Simulation summary

With r²SCAN, we obtain for a-HfO2/a-In3GaZn2O8 interface with a nearby oxygen vacancy (site with 1 Ga, 1 In and 1 Zn neighbors in amorphous In3GaZn2O8, 6.6 Å away from interface 2) (remark: one site in one model; the glass itself may hold the carrier; the defect moves or rebonds away from this site; a nearby site is lower; a lower state of another sort isn't counted; not converged with the cell's size; a lower structure may be missing; the same calculation in HSE06 missed its lab check) a thermodynamic transition level ε(+2/0) relative to the valence band maximum of amorphous In3GaZn2O8 of 0.76 eV.